Ag2HfCl6 (P-31m, trigonal), atomically thin sheet, 4 layers by HSE06+D3 (remark: doubtful: the cell may not be fully relaxed) → valence band maximum below the vacuum level 7.96 eV
MgZrGa6 (P4/mmm, tetragonal) by DFT (LDA) → density of states within about 0.4 eV of the Fermi energy 0.371 states/eV per atom
Cu2ZnPbSe4 (Fmm2, orthorhombic) by optB88-vdW → density of states within about 0.4 eV of the Fermi energy 0.382 states/eV per atom
CaNiSi2 (Cmcm, orthorhombic) by hybrid DFT (HSE06) → computed band gap Eg 0.00 eV
La2Pt2SbP (11-20) surface (P3m1, trigonal), 8.8 Å film by DFT (r2SCAN) → mean nearest-neighbour distance 2.675 Å, film thickness measured between the outermost atomic centers 7.780 Å, shortest nearest-neighbor distance 2.398 Å
CdZn5O6 (C2/m, monoclinic) by HISS → computed largest energy gap near the Fermi level 3.199 eV, computed ε(lowest unoccupied) − ε(highest occupied) 3.199 eV
La3CoAl3Si2, thin (10-10)-oriented layer, about 12 Å thick (on the ordered crystal's own axes) by hybrid DFT (HSE06) → computed band gap Eg 0.00 eV
CoNi3 (P4/mmm, tetragonal) by MEAM (force field) → V/N 11.0 Å3/atom